Simulation summary

Task: estimate the r2SCAN+rVV10 result for B2H6 on the fully Si–H terminated Si(111) surface (coverage 0.87 per nm², intact).
Answer: net Bader charge on the adsorbate -0.02 e and vacuum level shift on adsorption -0.01 eV